crystal & symmetry & case & functional & bulk modulus [GPa] \\
\hline
Cr3Si-type Nb$_{3}$Si & - & - & PET-OMat-S (machine-learned potential) & 173 \\
LiPdCd2 & Fm-3m & at 5 GPa & r²SCAN & 106 \\
L12 TaCo$_{3}$ & No. 221 & - & MACE-MPA-0 (machine-learned potential) & 241 \\
manganese disilicide & No. 140 & - & GGA-PBE & 183 \\
AuCs & Pm-3m & - & GGA-PBEsol & 15 \\
Sc2YN3 & P-3m1 & - & PET-MAD-S 1.6 (machine-learned potential) & 171 \\
MoSn$_{2}$ & No. 139 & - & GGA-PBE & 114 \\
Si$_{3}$Ge$_{2}$Sn & No. 156 & - & PET-MAD-S 1.6 (machine-learned potential) & 69 \\